DFT results

DFT (PBEsol) run on Ti2IrN (#166) finished: lowest optical phonon at the zone centre (negative if imaginary) = 113.3 cm⁻¹, resistivity from phonons at 300 K (in the basal plane) = 19.84 μΩ cm, resistivity from phonons at 300 K (along c) = 57.55 μΩ cm, electron-phonon coupling constant λ = 0.618, electrons' mean free path at 300 K = 3.462 nm
MACE-MPA-0 (machine-learned potential) run on In2CuO4 (#139) finished: lowest optical phonon at the zone centre (negative if imaginary) = -227.1 cm⁻¹
HSE06+D3 run on H3SBr (#160), uniaxial [1-100] strain of +3%, laterally clamped finished: lowest optical phonon at the zone centre (negative if imaginary) = 92.56 cm⁻¹
DFT (PBEsol) run on SrRuO3 (I4/mcm), -1% uniaxial strain along [001] finished: lowest optical phonon at the zone centre (negative if imaginary) = -74.27 cm⁻¹